crystal, system, functional, WF [eV]
chromium nickel telluride (CrNiTe2), "(11-20)-oriented film, thickness of about 8 Å, with substitution of the outermost Te by Se", GGA-PBE, 4.79